Computed values

Crystal & Symmetry & System & Theory & Remark & Result \\
\hline
MgCp2 adsorbed on hydroxylated α-Al2O3(0001), with 15.3 bridging OH per nm² & - & non-dissociative adsorption, θ = 0.73 nm⁻² & HSE06-D3//r2SCAN+rVV10 & not checked against measurements; partly dissociated, with a bond stretched by over 18% & E$_{ads}$ (negative for stable adsorption) -1.03 eV \\
bare Si(001)-2×1 surface & - & reaction SbH3(g) → SbH2* + H* (dissociative adsorption) at neighbouring atoms of two dimers in one row (bare Si and bare Si), slab model with a 2.36 nm² lateral cell & r2SCAN+rVV10 & a state with two lone dangling bonds may have a lower, spin-polarized form & bond distance of the new Sb-Si bond in the product state 2.59 Å; bond distance of the new H-Si bond in the product state 1.49 Å \\
gaseous HCl & - & 10 Pa partial pressure, N$_{2}$ buffer gas at 100 Pa & unimolecular rate theory on PBE0-D3(BJ) & the same calculation in ωB97M-V missed its lab check on main-group rates & common logarithm of the upper bound to the total one-step unimolecular thermal decomposition rate in s⁻¹ at 100 °C -51.6; common logarithm of the upper bound to the total one-step unimolecular thermal decomposition rate in s⁻¹ at 200 °C -39.3; common logarithm of the upper bound to the total one-step unimolecular thermal decomposition rate in s⁻¹ at 300 °C -31.2; common logarithm of the upper bound to the total one-step unimolecular thermal decomposition rate in s⁻¹ at 400 °C -25.6 \\
gaseous Pd(dmp)2 & - & dmp: 3-dimethylaminopropyl & ωB97M-V//PBE0-D3(BJ) & - & ground-state spin multiplicity (2S+1) 1 \\
a-HfO$_{2}$ with OH coverage of 6.7 nm⁻² & - & O atom (bonded to C and Al, and to Hf of the surface) of intact adsorbed AlMe2(OiPr), θ = 0.84 nm⁻² & r2SCAN on r2SCAN+rVV10 geometries & one small patch, and a learned potential made the glass & Q$_{Bader}$ of O (ground state) -1.37 e; Bader charge of O with the core hole (hole charge included) -0.80 e; Bader electrons gained by the adsorbate upon core-hole creation (overestimates the charge transfer) 0.17 \\
fcc Cu & - & lithium at a substitutional site & DFT-PBEsol & this method missed its lab check & isotropic elastic dipole (positive for lattice expansion) 0.3 eV \\
am-InGaZnO$_{4}$ & - & O atom (bonded to 2 In and 2 Ga; 2.56 Å from the defect) at an O vacancy (charge +2; the missing O was bonded to 1 In, 2 Ga and 1 Zn; nearest metals Ga at 2.2 Å, Ga at 2.2 Å, In at 2.3 Å, Zn at 2.7 Å and In at 3.3 Å) & LAK on r2SCAN geometries & such values missed their lab check; a learned potential made the glass; the sign means little, as η is near 1 & ¹⁷O quadrupolar coupling constant C_Q 1.37 MHz \\
CHCOH(ads) → CCOH(ads) + H(ads) on the Ru(10-15) surface & - & - & harmonic transition-state theory on optB88-vdW//rev-vdW-DF2 & the same calculation in rev-vdW-DF2 missed its lab check on barriers & log10 of the forward rate constant in s⁻¹ at 200 °C 11.8; log10 of the forward rate constant in s⁻¹ at 300 °C 12.1; log10 of the forward rate constant in s⁻¹ at 400 °C 12.3; log10 of the backward rate constant in site⁻¹ s⁻¹ at 300 °C and unit coverages 6.9; common logarithm of the reaction probability per molecule striking the surface from the gas at 300 °C 0.0 \\
missing O atom near the interface of an Al$_{2}$O$_{3}$ film on Al$_{0.25}$Ga$_{0.75}$N(0001) & - & a-Al$_{2}$O$_{3}$/Al$_{0.25}$Ga$_{0.75}$N(0001) Ga-face, interface 1, 2.7 Å into the a-Al$_{2}$O$_{3}$, site bonded to 4 Al & DFT-r2SCAN & one site in one model; shallow levels aren't counted; includes a wider rearrangement of the stack; a lower structure may be missing & most stable defect charge state with the Fermi energy at the valence-band maximum of Al$_{0.25}$Ga$_{0.75}$N 2 e; lowest-energy charge state with the Fermi level at the Al$_{0.25}$Ga$_{0.75}$N CBM 0.00 e \\
amorphous In-Ga-Zn-O (In:Ga:Zn = 3:1:2) & - & In atom (bonded to 6 O; 3.05 Å from the defect) at interstitial H (charge -1; as H on metal; nearest metals Ga at 1.6 Å, Zn at 2.1 Å, In at 3.1 Å, Zn at 3.2 Å and In at 3.3 Å) & HSE06 on r2SCAN geometries & such values missed their lab check, which had only other elements; a learned potential made the glass; usually not the lowest form at this charge; includes a lasting rearrangement of the glass & QCC C_Q for In-115 283 MHz \\
hexagonal Ga1 P1 & P6$_{3}$mc, hexagonal & inversion boundary (IDB* model) with (11-20) boundary plane, with a periodicity of 29 Å & TASK on r2SCAN geometries & not checked against measurements; a shift away from the gap comes only from the repetition & theoretical band-gap shrinkage 0.019 eV; ΔE$_{v}$ relative to the perfect crystal -0.013 eV; CBM shift relative to the perfect crystal -0.031 eV \\
amorphous HfO2 between W(110) electrodes & - & O atom (bonded to 2 Hf at 1.88 to 2.03 Å with an angle of 114°; 3.6 Å into the amorphous HfO2 from the electrode's outer plane) in a stack & LAK ΔSCF on r2SCAN geometries & atoms' shifts narrowly missed their lab check; one small model of the interface; the stack has a lower, rebuilt form; the oxide's binding energies are probably too high & BE(O 1s) from the Fermi level after calibration against a single measured line 530.50 eV \\
non-crystalline In-Zn oxide of metal composition In:Zn = 5:1 & - & In atom (bonded to 5 O; to 6 O without the defect; 2.71 Å from the defect) at an O vacancy holding two H (charge +2; as one H on metal and a hydroxyl; the missing O was bonded to 4 In and 1 Zn; nearest metals Zn at 2.0 Å, In at 2.3 Å, In at 2.6 Å, In at 2.7 Å and In at 2.8 Å) & DFT-r2SCAN & not checked against measurements; a learned potential made the glass; without the cell's charged background, about 0.2 eV higher per unit of positive charge; with the core hole its sign may differ & initial-state In 1s core-level shift (CLS) from the mean In binding energy in the defect-free film 0.51 eV; initial-state ΔBE(In 1s) vs. the same atom without the defect 0.41 eV \\
a free-standing (101) film of 8 cation layers cut from polar orthorhombic (Pca21) ZrO2 & - & polar axis c, at +1.5% biaxial strain, bare & r2SCAN+rVV10 & not checked against measurements & energy of the equally strained parent crystal relative to the unstrained bulk monoclinic (P21/c) phase 51.6 meV per cation \\
aqueous cleavage of the Si-Sb bond of SiH2(OH)-SbH2 (a cluster model of antimony-doped silicon) by HF & - & associative attack at 1 molar etchant, with 3 more water molecules included explicitly & LC-ωPBE-D3(BJ)/SMD//B3LYP-D4 & this method missed its lab check & free energy of the pre-reaction complex with respect to the isolated reactants at 25 °C 20.5 kJ mol⁻¹; ΔG$_{TS1}$ vs. isolated reactants (Si–F bond making plus 2 H transfers, T = 25 °C) 52.6 kJ mol⁻¹; Gibbs free energy of the first intermediate (adduct) relative to the separated reactants at 25 °C 53.3 kJ mol⁻¹; ΔG(IM2) relative to isolated reactants (bond cleaved, new group on central atom, T = 25 °C) 41.4 kJ mol⁻¹; ΔG of the product complex vs. separated reactants (25 °C) -64.9 kJ mol⁻¹ \\
pristine NiAl (110) facet & - & F atom (bonded to Al of the surface) of reacted NF3 (split into N (on Al and Ni) and 3 × F (on Al)), θ = 1.08 nm⁻² & r2SCAN+rVV10 & other products may be lower & fluorine–aluminum bond distance to the surface 1.67 Å; height z (z = 0 at the top heavy atom of the adsorbate-free surface) 2.0 Å \\